Calculated properties

Cd3BeSe4 [R3m] by PBEsol -> lowest Γ-point phonon frequency excluding acoustic modes (imaginary reported as negative) 27.04 1/cm
orthorhombic MgRuO4 [Pnc2, orthorhombic] by SevenNet-0 (machine-learned potential) (remark: without LO-TO splitting) -> highest-frequency Γ mode without LO–TO splitting 655 1/cm